Computed values

[harmonic transition-state theory on RPBE//rev-vdW-DF2] the reaction Mo((CH3)3CN)2(N(CH3)2)2* → Mo((CH3)3CN)2(N(CH3)2)* + N(CH3)2* on Mo(110) precovered with 24.0 B per nm², 1.75 nm² cell (remark: the search may have missed a lower arrangement of the layer; may be too fast, as any rise to the separated fragments isn't counted): log10(k1/s⁻¹), forward step, T = 200 °C = 11.7, log10(k1/s⁻¹), forward step, T = 300 °C = 12.0, log10(k1/s⁻¹), forward step, T = 400 °C = 12.1, base-10 logarithm of the reactive sticking coefficient at 300 °C = -4.0
[harmonic transition-state theory on RPBE//rev-vdW-DF2] the reaction CH3CC* → CH3C* + C* on Ru(10-11): log10(k1/s⁻¹), forward step, T = 200 °C = 6.7, log10(k1/s⁻¹), forward step, T = 300 °C = 7.8, log10(k1/s⁻¹), forward step, T = 400 °C = 8.7, lg(k_rev/s⁻¹) at 300 °C, site-normalised, unit coverages = 1.0